We ran r2SCAN on the (0001) surface of α-quartz SiO$_2$ [P3$_2$21, trigonal] (thickness t = 5.5 Å) and found that its ionization energy is 8.60 eV. When SiO2 (amorphous) is measured, the ionisation energy is 9.4 eV.
When Sb substituting for Te ($\mathrm{Sb_{Te}}$) (site 3 of 3) in trigonal Ga$_4$Te$_3$Se [P$\bar{3}$m1, trigonal] (1 in every 18 substituted) is calculated with r²SCAN+D3(BJ) (remark: doubtful), the substitution energy is 1.24 eV.
We ran PBE on a neutral In interstitial in ScInGa2Se6 [P-3m1] (40-atom cell, from the pure elements) and found that its formation energy is -1.19 eV.
When the (100) surface of tetragonal Zr$_2$Ga [I4/mcm, tetragonal] (thickness t = 13.2 Å) is calculated with PBEsol, the surface energy is 2.20 J/m².
We ran r2SCAN on N substituting for O ($\mathrm{N_{O}}$) (3-fold site) in monoclinic BaBiO$_3$ [C2/m, monoclinic] (4.17% N doping) and found that its density of states within about 0.4 eV of the Fermi level is 0.096 states/eV per atom.
When tetragonal Li$_2$BaGa$_2$ [I4/mmm, tetragonal] is calculated with rSCAN (remark: doubtful: it includes the strain energy of another functional's geometry), the formation energy is -0.33 eV per atom.
When the (11$\bar{2}$0) surface of trigonal TiSi$_3$C$_4$ [P3m1, trigonal] (thickness t = 6.3 Å) is calculated with LDA (remark: doubtful: it includes the strain energy of another functional's geometry), the surface energy is 2.50 J/m².
We ran revPBE on fcc Ir and found that its density of states within about 0.4 eV of the Fermi level is 0.868 states/eV per atom.
We ran HSE06@PBE on a free-standing 2D crystal of monoclinic Bi$_2$Sb$_2$S$_3$Te$_3$ [Cm, monoclinic] (2L) and found that its electron affinity is 4.45 eV.
We ran PBE+rVV10L on hexagonal WS$_2$ [P6$_3$/mmc, hexagonal] and found that its computed widest gap near the Fermi level is 0.864 eV and its computed gap between filled and empty levels is 0.864 eV. In the lab, it shows a band gap of 1.4 eV (bulk, indirect).
When a free-standing 2D crystal of tetragonal CdPb$_3$O$_4$ [P4mm, tetragonal] (1-layer-thick film) is calculated with PBE+D3(BJ) (remark: doubtful), the electron affinity is 2.57 eV.
We ran HSE03 on rhombohedral BiSbSTe$_2$ [R3m, rhombohedral] and found that its computed band gap is 0.74 eV.
We ran SevenNet-l3i5 (machine-learned potential) on monoclinic YSc$_4$Al$_2$InN$_8$ [Pm, monoclinic] and found that its volume is 11.5 Å³ per atom.
When the (010) surface of orthorhombic TiGeSi [Fdd2, orthorhombic] (thickness t = 8.6 Å) is calculated with PBEsol, the surface energy is 1.97 J/m².
We ran r2SCAN on cubic Cd$_3$In [Pm$\bar{3}$m, cubic] and found that its volume is 22.8 Å³ per atom.
When the (11$\bar{2}$0) surface of hexagonal Ni$_2$Ge [P6$_3$/mmc, hexagonal] (thickness t = 6.0 Å) is calculated with MACE-MPA-0 (machine-learned potential), the surface energy is 1.37 J/m².
We ran HSE06 on a free-standing 2D crystal of hexagonal HfS$_2$ [P6$_3$mc, hexagonal] (2L) and found that its electron affinity is 4.92 eV.
We ran r2SCAN on neutral antisite Sn on the Hf sublattice ($\mathrm{Sn_{Hf}}$) in monoclinic Hf$_2$Sn$_2$S$_7$Se [Cm, monoclinic] (24-atom simulation cell, with respect to the elemental phases) and found that its formation energy is 3.76 eV.
When In substituting for Zn ($\mathrm{In_{Zn}}$) (site 1 of 3) in 6H-ZnSe (1 in every 18 substituted) is calculated with PBEsol, the lattice constant a is 4.015 Å, the lattice constant c is 19.68 Å, the mean distance from the doped site to its 4 nearest neighbours is 2.676 Å and the change in volume per atom is 2.450 %.
We ran r²SCAN+D3(BJ) on a sheet of HfZrSe4 [P2/c] (2 layers) and found that its ionization energy is 5.92 eV.
When monoclinic BaSi$_6$N$_8$O [Cm, monoclinic] is calculated with PBEsol (remark: doubtful: it relaxed to a cell whose proportions differ from the given one's by over 8%), the computed widest gap near the Fermi level is 4.240 eV and the computed gap between filled and empty levels is 4.240 eV.
When the (110) surface of CaC2-I [I4/mmm] (10.8 Å film) is calculated with PBEsol+D3, the electron affinity is 3.57 eV.
When trigonal KPtS$_6$I [P312, trigonal] is calculated with PBEsol (remark: doubtful: the average over energy may be far from the value at the Fermi level itself, and can even change the other way), the density of states within about 0.2 eV of the Fermi level is 0.801 states/eV per atom.
We ran PBEsol on the (001) surface of B20 MnSi (thickness t = 8.9 Å) and found that its density of states within about 0.2 eV of the Fermi level is 0.568 states/eV per atom, its spin polarisation near the Fermi level is -37.92 % and its largest spin moment on one atom is 2.708 μB.